A neutral vacancy on the platinum sublattice (V<sub>Pt</sub>) (site 1 of 3) in tetragonal AgPt<sub>5</sub> (P4/mmm, #123) (24-atom supercell) was studied in HISS, where its DOS within ~0.4 eV of E<sub>F</sub> equals 0.622 states/eV per atom. orthorhombic InMgCa (Pnma, #62) was studied in AM05, where its DOS within ~0.4 eV of E<sub>F</sub> equals 0.613 states/eV per atom. Within WC, tetragonal In<sub>2</sub>Rh<sub>3</sub>Nb (P4/mmm, #123) is found to have a DOS within ~0.4 eV of E<sub>F</sub> of 0.563 states/eV per atom. Within MS0, tetragonal Ag<sub>2</sub>Pd<sub>9</sub>Fe (P4/mmm, #123) is found to have a DOS within ~0.4 eV of E<sub>F</sub> of 0.800 states/eV per atom, a spin polarization ratio near the Fermi energy of -23.40 % and a largest on-site spin moment of 3.493 Bohr magnetons. A neutral Cu vacancy in AgCu4Sn (F-43m) (24-atom cell) was studied in r2SCAN, where its DOS within ~0.4 eV of E<sub>F</sub> equals 0.367 states/eV per atom. Within PBEsol, nickel at the platinum position (Ni<sub>Pt</sub>) (site 3 of 3) in monoclinic Pt<sub>5</sub>P<sub>2</sub> (C2/c, #15) (10% Ni doping) is found to have a DOS within ~0.4 eV of E<sub>F</sub> of 0.450 states/eV per atom. Within r2SCAN, neutral interstitial fluorine (F<sub>i</sub>) in cubic CuF<sub>3</sub> (Im-3, #204) (32-atom supercell) (remark: doubtful: the cells may differ in a second way, such as a distortion that only some of them made, so their differences needn't come from the stated change) is found to have a DOS within ~0.4 eV of E<sub>F</sub> of 0.413 states/eV per atom. Within BEEF-vdW, monoclinic Ag<sub>12</sub>Ba (C2/m, #12) (remark: doubtful) is found to have a DOS within ~0.4 eV of E<sub>F</sub> of 0.277 states/eV per atom.